DFT results

## clean Si(001)-(2×1) apart from the reaction site, reaction GaCl2* → GaCl* + Cl* (decomposition of an adsorbed fragment; the group's Cl moves to a surface Si atom that is three or more bonds from its site, and its Ga atom bonds to a surface Si atom that is two bonds from its site) at the two atoms of one dimer (Si-GaCl2 and Si-Cl), surface supercell of 2.36 nm²
r2SCAN+rVV10 results
remark: this method missed its lab check on barriers; a lower path may exist; a state with two lone dangling bonds may have a lower, spin-polarized form; the reference surface isn't in its lowest form
E_a (relative to an intermediate): 0.05 eV
activation energy of the reverse reaction: 0.85 eV

## β-Si₃N₄(0001) with surface group densities of 6.0 nm⁻² for OH and 6.0 nm⁻² for NH, etch step (*N)2(*NH)Si(OH) + HF(g) → (*N)2SiF(OH)···*NH2 (HF adding across the Si-N back bond (to *NH), with a neighbouring group of the surface as the proton's relay), in-plane cell area of 1.50 nm²
RPBE//r2SCAN+rVV10 results
remark: r2SCAN+rVV10 missed its lab check on barriers; the surface is metastable, as it has a lower form
E_a (from the adsorbed state): 1.33 eV
E(TS) − E(separated reactants): 1.12 eV
reverse barrier height: 0.14 eV